Computed values

Formula  Symmetry  System  Theory  Remark  ⁹¹Zr isotropic hyperfine coupling constant [MHz]
monoclinic ZrO2  P21/c  Ru on Zr's site, charge +2, spin 1, about C1 symmetry, nucleus: Zr with 7 O at 2.04 to 2.27 Å, 3.45 Å from the atom with the most spin  r²SCAN on HSE06 geometries  hardly checked against measurements for such a metal; the ground state is unsure; the isotropic part is numerically unsure by about 3 MHz; the isotropic part lacks core polarization; in a test radical the isotropic part was over 25% off the all-electron value  -4.75